Calculations on a (11-21) slab of dichromium phosphide (P-62m) (terminated by 2 P, with 2 Cr beneath) with DFT-r2SCAN yield a vacuum work function of 4.54 eV. Calculations on a (100) slab of TlSnPS4 (Pna21) (terminated by 2 S, with P beneath) with r2SCAN+rVV10 yield a calculated E_g(surface) of 1.75 eV. With DFT-r2SCAN, we obtain for an isolated Mo solute atom in GdRu2SiC (Cmcm) (remark: it replaces Si; with a chemical potential of -2.25 eV for the replaced atom) an E_sol relative to the pure solute element of 0.06 eV. With DFT-r2SCAN, we obtain for a (110) slab of Ba9In4 (I4/m) (Ba-terminated, with Ba beneath) a vacuum work function of 2.17 eV.